Simulation summary

Formula & Space group & Case & Method & Remark & Vacuum work function [eV] \\
\hline
Si$_2$Te$_3$ & P-31m & sheet, 2 layers & rVV10 & - & 4.88 \\
(010)-oriented LaCoAl surface & C2/m & 6.6 Å film & WC & - & 2.76 \\
Mg6Y2Zr & P6/mmm & (11-20) surface, 8.9 Å film & WC & - & 3.13 \\
(001)-oriented Ta$_2$RuSi$_2$ surface & C2/m & 7.9 Å film & r²SCAN & - & 4.21 \\
(11-20)-oriented IrB surface & P-6m2 & 10.6 Å film & HSE06 & - & 5.43 \\
(100)-oriented SrNbIr surface & P4/nmm & 9.1 Å film & LDA & - & 2.58 \\
(010)-oriented BaCu$_2$Si surface & Pmmn & 13.1 Å film & GGA-PBEsol & - & 3.27 \\
GeS & - & N$_\text{S}$ center in a sheet, 11.1% N & r2SCAN+rVV10 & doubtful: a missing or small moment may come from starting with too little spin, or none & 6.06 \\
Pt8Ni & I4/mmm & (100) surface, 4.1 Å film & r²SCAN & doubtful & 4.98 \\
LiYbO$_2$ & - & (001) film, about 7 Å thick, with Y for the outermost Yb & WC & - & 4.03 \\
MoVS$_4$ & Cm & sheet, 2 layers & HSE06+D3(BJ) & - & 6.19 \\
(010)-oriented Sr$_3$In$_4$Al$_2$ surface & C2/m & 4.9 Å film & HSE06 & - & 2.86 \\